First-principles data

clean Ru(0001), C atom (in CH3; bonded to 3 H, and to 3 Ru of the surface) of reacted SiMe3(NHSiMe3) (split into C5H16NSi2 (on Ru) and CH3 (on Ru)), at a coverage of 0.99/nm²; r²SCAN+rVV10 (remark: other products may be lower); shortest C–H bond 1.09 Å; longest C–H bond length 1.17 Å; distance from C to the nearest surface Ru atom 2.18 Å; longest C–Ru(surf) bond length 2.36 Å; z coordinate relative to the highest non-hydrogen atom of the slab without adsorbate 1.7 Å
Si(111), with one H on each top Si atom, C atom (in C9H24HfN3; bonded to 2 H, N and C; one of 3 alike) of the adsorbed product of the step Si-H* + Hf(NEtMe)4 → Si-Hf(NEtMe)3* + HNEtMe, coverage 0.87 per nm²; r²SCAN+rVV10 (remark: the product may have lower forms); shortest C–H bond 1.09 Å; longest C–H bond length 1.10 Å; length of the C–N bond 1.45 Å; bond length d(C-C) 1.53 Å; z coordinate relative to the highest non-hydrogen atom of the slab without adsorbate 4.6 Å
clean Mo(110), C atom (bonded to 3 H and Al; one of 2 alike) of intact adsorbed AlMe2Cl, at a coverage of 0.89/nm²; r²SCAN+rVV10 (remark: at best metastable, as a reacted form is lower); shortest C–H bond 1.09 Å; longest C–H bond length 1.12 Å; length of the C–Al bond 1.98 Å; z coordinate relative to the highest non-hydrogen atom of the slab without adsorbate 2.8 Å
clean m-ZrO2(-111), C atom (in C6H18N3Zr; bonded to 3 H and N; C-N 1.47 Å; one of 5 alike) of reacted Zr(NMe2)4 (split into C6H18N3Zr (on O and Zr) and C2H6N (on Zr)), at a coverage of 0.75/nm²; r²SCAN+rVV10 (remark: other products may be lower); shortest C–H bond 1.09 Å; longest C–H bond length 1.10 Å; z coordinate relative to the highest non-hydrogen atom of the slab without adsorbate 2.2 Å
bare W(110), C atom (in C4H12N2Sn; bonded to 3 H and N; one of 4 alike) of reacted Sn(NMe2)4 (split into C4H12N2Sn (on W) and 2 × C2H6N (on W)), coverage 0.88 per nm²; r²SCAN+rVV10 (remark: other products may be lower); shortest C–H bond 1.09 Å; longest C–H bond length 1.10 Å; length of the C–N bond 1.44 Å; z coordinate relative to the highest non-hydrogen atom of the slab without adsorbate 5.4 Å
bare RuAl(110) surface, C atom (bonded to 3 H and C; one of 2 alike) of intact adsorbed acetone, at a coverage of 1.00/nm²; r²SCAN+rVV10; shortest C–H bond 1.09 Å; longest C–H bond length 1.10 Å; bond length d(C-C) 1.51 Å; z coordinate relative to the highest non-hydrogen atom of the slab without adsorbate 2.9 Å
clean Rh(111), C atom (bonded to 3 H and Si; one of 3 alike) of intact adsorbed SiMe3(OMe), at a coverage of 1.01/nm²; r²SCAN+rVV10; shortest C–H bond 1.09 Å; longest C–H bond length 1.11 Å; length of the C–Si bond 1.85 Å; z coordinate relative to the highest non-hydrogen atom of the slab without adsorbate 3.0 Å
hydroxylated α-Al2O3(0001) (15.3 bridging OH/nm²), C atom (bonded to 3 H and C; one of 2 alike) of intact adsorbed ZnEt2, at a coverage of 0.73/nm²; r²SCAN+rVV10; shortest C–H bond 1.09 Å; longest C–H bond length 1.10 Å; bond length d(C-C) 1.54 Å; z coordinate relative to the highest non-hydrogen atom of the slab without adsorbate 3.2 Å
bare C54-phase TiSi2(001), C atom (bonded to 2 H and 2 C; one of 2 alike) of intact adsorbed BuSH, at a coverage of 0.64/nm²; r²SCAN+rVV10 (remark: the thin slab distorts; the surface is metastable, as it has a lower form); shortest C–H bond 1.09 Å; longest C–H bond length 1.10 Å; shortest C–C bond 1.52 Å; longest C–C bond length 1.53 Å; z coordinate relative to the highest non-hydrogen atom of the slab without adsorbate 3.5 Å
OH-terminated amorphous HfO2 (6.7 OH nm⁻²), C atom (in C11H24HfN3; bonded to 3 H and N; one of 6 alike) of reacted HfCp(NMe2)3 (split into C9H17HfN2 (on O) and C2H7N (with H from the slab, with no bond to the surface)), at a coverage of 0.84/nm²; r²SCAN+rVV10 (remark: one small patch, and a learned potential made the glass; other products may be lower); shortest C–H bond 1.09 Å; longest C–H bond length 1.11 Å; length of the C–N bond 1.45 Å; z coordinate relative to the highest non-hydrogen atom of the slab without adsorbate 1.4 Å
a-SiO2 (4.1 Si-CH3/nm²), C atom (in a molecule with no bond to the surface; bonded to 3 H and N; one of 4 alike) of intact adsorbed Hf(NEtMe)4, at a coverage of 0.69/nm²; r²SCAN+rVV10 (remark: one small patch, and a learned potential made the glass); shortest C–H bond 1.09 Å; longest C–H bond length 1.10 Å; length of the C–N bond 1.45 Å; z coordinate relative to the highest non-hydrogen atom of the slab without adsorbate 4.6 Å
(0001) face of beta-Si3N4 bearing 6.0 NH2 and 6.0 NH species per square nanometre, C atom (in C7H13HfN2; bonded to 3 H and N; one of 2 alike) of the adsorbed product of the step N-Hf(C5H5)(NMe2)2* + NH3 → N-Hf(C5H5)(NH2)(NMe2)* + HNMe2 (earlier: HfCp(NMe2)3 binds at N-H and loses NMe2 as HNMe2), at a coverage of 0.67/nm²; r²SCAN+rVV10 (remark: the product may have lower forms); shortest C–H bond 1.09 Å; longest C–H bond length 1.10 Å; length of the C–N bond 1.45 Å; z coordinate relative to the highest non-hydrogen atom of the slab without adsorbate 3.3 Å